Crystal	Space group	Case	Theory	Result
CuAu-ordered AlGaN$_{2}$	P-4m2, No. 115	+1% biaxial strain in the (001) plane	DFT (LDA)	energy relative to the unstrained cell 1.671 meV/atom; mean in-plane stress, positive in tension 2.570 GPa
rhombohedral silver chromium sulfide (AgCrS$_{2}$)	R3m, No. 160	-2% uniaxial strain along [0001]	PET-OMat-S (machine-learned potential)	energy relative to the unstrained cell 2.735 meV/atom; uniaxial stress, positive in tension -2.358 GPa
ZrSnSe4	-	sheet, -1.5% biaxial strain in its plane	SCAN	energy relative to the unstrained cell 5.367 meV/atom; mean in-plane stress, positive in tension -1.185 N/m
NbWSi4	Amm2	+2.4% biaxial strain in the (010) plane	PET-OMAD-S (machine-learned potential)	energy relative to the unstrained cell 15.24 meV/atom; mean in-plane stress, positive in tension 6.957 GPa
monoclinic indium aluminum arsenide (In$_{3}$Al$_{2}$As$_{5}$)	Cm, No. 8	+3% biaxial strain in the (100) plane, other dimensions held	DFT-PBE	energy relative to the unstrained cell 18.66 meV/atom; mean in-plane stress, positive in tension 3.455 GPa
HfTiO4	Pmmm	+1% biaxial strain in the (001) plane	DFT-PBEsol	energy relative to the unstrained cell 3.875 meV/atom; mean in-plane stress, positive in tension 5.608 GPa
rhombohedral Sn$_{2}$GeSi	R3m, No. 160	+3.6% biaxial strain in the (0001) plane	DFT-PBE	energy relative to the unstrained cell 23.64 meV/atom; mean in-plane stress, positive in tension 3.392 GPa
monoclinic barium cadmium arsenide (Ba$_{3}$Cd$_{2}$As$_{4}$)	C2/m, No. 12	+0.5% biaxial strain in the (100) plane	CHGNet 0.3.0+D3(BJ) (machine-learned potential)	energy relative to the unstrained cell 0.178 meV/atom; mean in-plane stress, positive in tension 0.189 GPa
monoclinic LiYO2	P21/c	+1.2% biaxial strain in the (001) plane	DFT-PBE	energy relative to the unstrained cell 1.748 meV/atom; mean in-plane stress, positive in tension 1.966 GPa
orthorhombic Al$_{3}$P$_{2}$As	C222, No. 21	+2.4% biaxial strain in the (001) plane, other dimensions held	GFN1-xTB (tight binding)	energy relative to the unstrained cell 11.06 meV/atom; mean in-plane stress, positive in tension 3.182 GPa
NaBiO2	R-3m	+1.5% biaxial strain in the (10-10) plane	SevenNet-0+D3(BJ) (machine-learned potential)	energy relative to the unstrained cell 2.522 meV/atom; mean in-plane stress, positive in tension 1.753 GPa
α-quartz SiO2	P3121	-1% uniaxial strain along [0001]	DFT-PBE	energy relative to the unstrained cell 0.421 meV/atom; uniaxial stress, positive in tension -1.073 GPa
trigonal WMoS$_{3}$Se	P3m1, No. 156	-1.2% uniaxial strain along [0001]	GFN1-xTB (tight binding)	energy relative to the unstrained cell 0.693 meV/atom; uniaxial stress, positive in tension -1.092 GPa
spinel CdGa2O4	Fd-3m	+2% uniaxial strain along [110]	GFN1-xTB (tight binding)	energy relative to the unstrained cell 1.136 meV/atom; uniaxial stress, positive in tension 1.446 GPa
trigonal GaAlNAs	P3m1, No. 156	-1.2% uniaxial strain along [11-20]	MACE-MPA-0 (machine-learned potential)	energy relative to the unstrained cell 0.707 meV/atom; uniaxial stress, positive in tension -1.152 GPa
HfCo6Ge6	P6/mmm	+1.2% biaxial strain in the (0001) plane	PET-OMat-S (machine-learned potential)	energy relative to the unstrained cell 3.833 meV/atom; mean in-plane stress, positive in tension 3.770 GPa